Task: estimate the ωB97M(2) with measured sublimation enthalpies result for the reaction Rh(C2H4)2(acac)(g) + 19/2 O3(g) → Rh(s) + 2 C2H4(g) + 3 CO2(g) + 2 CO(g) + 19/2 O2(g) + 7/2 H2O(g) (acac: acetylacetonate) (remark: the same calculation in ωB97M-V missed its lab check).
Answer: 298 K reaction enthalpy -36.58 eV

Q: What does ωB97M(2) with measured sublimation enthalpies give for the reaction Ru(C6H6)(chd)(g) + 5 CH3CH(CH3)OH(g) → Ru(s) + 5 CH3C(CH3)O(g) + 6 C2H4(g) (chd: 1,3-cyclohexadiene) (remark: the same calculation in ωB97M-V missed its lab check)?
A: The 298 K reaction enthalpy is 4.15 eV.

Q: What does CCSD(T) with measured sublimation enthalpies and rev-vdW-DF2's formation energy of the solid give for the reaction Ni(dmap)2(g) + 2 SiH3CH3(g) → NiSi2(s) + 2 CH3CHCHN(CH3)CH3(g) + 2 CO(g) + 7 H2(g) (dmap: 1-dimethylamino-2-propoxide)?
A: The 298 K reaction enthalpy is 3.04 eV.

Task: estimate the CCSD(T) with measured sublimation enthalpies result for the reaction MoCl5(g) → Mo(s) + 5/2 Cl2(g).
Answer: 298 K reaction enthalpy 3.91 eV

Q: What does ωB97M(2) with measured sublimation enthalpies give for the reaction Ir(Me-amd)(CO)2(g) + 1/2 O3(g) → Ir(s) + CH3NC(CH3)NCH2(g) + 2 CO(g) + 1/2 O2(g) + 1/2 H2O(g) (Me-amd: N,N'-dimethylacetamidinate) (remark: the same calculation in ωB97M-V missed its lab check)?
A: The 298 K reaction enthalpy is 0.36 eV.

Q: What does ωB97M(2) with measured sublimation enthalpies and rev-vdW-DF2's formation energy of the solid give for the reaction Ru(acac)3(g) + 1/3 Si3H8(g) → RuSi(s) + 17/6 CH3CHO(g) + 37/12 C2H4(g) + 19/6 CO(g) (acac: acetylacetonate) (remark: the same calculation in ωB97M-V missed its lab check)?
A: The 298 K reaction enthalpy is 2.90 eV.

Q: What does ωB97M-V with measured sublimation enthalpies and rev-vdW-DF2's formation energy of the solid give for the reaction 5/2 [Al(CH3)2Cl]2(g) + 1/2 [RhCl3]2(g) + 3 H2(g) → RhAl(s) + 4 Al(CH3)Cl2(g) + 6 CH4(g) (remark: this method missed its lab check)?
A: The 298 K reaction enthalpy is -7.66 eV.

Task: estimate the ωB97M(2) with measured sublimation enthalpies and rev-vdW-DF2's formation energy of the solid result for the reaction 3 Rh(CH2CHCH2)3(g) + 4/3 Si3H8(g) → Rh3Si4(s) + 9 CH3CHCH2(g) + 5/6 H2(g) (remark: the same calculation in ωB97M-V missed its lab check).
Answer: 298 K reaction enthalpy -11.32 eV

Task: estimate the ωB97M(2) with measured sublimation enthalpies and rev-vdW-DF2's formation energy of the solid result for the reaction Ir(acac)(CO)2(g) + Al(C2H5)3(g) → IrAl(s) + CH3C(O)CHCCH2(g) + 3 C2H4(g) + 2 CO(g) + H2(g) + H2O(g) (acac: acetylacetonate) (remark: the same calculation in ωB97M-V missed its lab check).
Answer: 298 K reaction enthalpy 3.68 eV

Q: What does ωB97M-V with measured sublimation enthalpies and rev-vdW-DF2's formation energy of the solid give for the reaction Co(iPr-amd)2(g) + AlH(CH3)2(g) → CoAl(s) + 2 CH3CN(g) + 5 C2H4(g) + 2 HCN(g) + 5/2 H2(g) + 2 CH4(g) (iPr-amd: N,N'-diisopropylacetamidinate) (remark: this method missed its lab check)?
A: The 298 K reaction enthalpy is 5.96 eV.

Q: What does ωB97M-V with measured sublimation enthalpies and rev-vdW-DF2's formation energy of the solid give for the reaction 3 MoH2Cp2(g) + 1/3 Si3H8(g) → Mo3Si(s) + 6 CpH(g) + 4/3 H2(g) (remark: this method missed its lab check)?
A: The 298 K reaction enthalpy is -2.66 eV.

Task: estimate the CCSD(T) with measured sublimation enthalpies and rev-vdW-DF2's formation energy of the solid result for the reaction Ti(C6H6)2(g) + 3/2 [AlI3]2(g) + 9/2 H2(g) → Al3Ti(s) + 2 C6H6(g) + 9 HI(g).
Answer: 298 K reaction enthalpy 8.71 eV

Q: What does CCSD(T) with measured sublimation enthalpies and rev-vdW-DF2's formation energy of the solid give for the reaction Pt(CH3)2(cod)(g) + SiH2I2(g) → PtSi(s) + 4 C2H2(g) + 3 H2(g) + 2 CH3(g) + 2 I(g) (cod: 1,5-cyclooctadiene)?
A: The 298 K reaction enthalpy is 13.10 eV.

Q: What does CCSD(T) with measured sublimation enthalpies and rev-vdW-DF2's formation energy of the solid give for TiSi2(s) formation via TiI4(g) + 4 SiH2I2(g) → TiSi2(s) + 2 SiI2(g) + 8 HI(g)?
A: The 298 K reaction enthalpy is 7.21 eV.

Task: estimate the CCSD(T) with measured sublimation enthalpies and rev-vdW-DF2's formation energy of the solid result for the reaction 2 Ni(dmap)2(g) + SiH3CH3(g) → Ni2Si(s) + 4 CH3N(CH3)CH2C(CH3)O(g) + 3 H2(g) + CH4(g) (dmap: 1-dimethylamino-2-propoxide).
Answer: 298 K reaction enthalpy 0.81 eV

Task: estimate the ωB97M-V with measured sublimation enthalpies and rev-vdW-DF2's formation energy of the solid result for the reaction MoCl5(g) + Si2Cl6(g) + 11/2 H2(g) → MoSi2(s) + 11 HCl(g) (remark: this method missed its lab check).
Answer: 298 K reaction enthalpy 1.84 eV

Task: estimate the ωB97M(2) with measured sublimation enthalpies and rev-vdW-DF2's formation energy of the solid result for the reaction Co(CH2CHCH2)(CO)3(g) + 2 SiHCl3(g) + 1/2 H2(g) → CoSi(s) + SiCl4(g) + 3/2 C2H4(g) + 3 CO(g) + 2 HCl(g) (remark: the same calculation in ωB97M-V missed its lab check).
Answer: 298 K reaction enthalpy 4.23 eV

Task: estimate the ωB97M-V with measured sublimation enthalpies and rev-vdW-DF2's formation energy of the solid result for the reaction 5 Al(CH3)3(g) + TiF4(g) → TiAl(s) + 4 Al(CH3)2F(g) + 7 CH3(g) (remark: this method missed its lab check).
Answer: 298 K reaction enthalpy 10.54 eV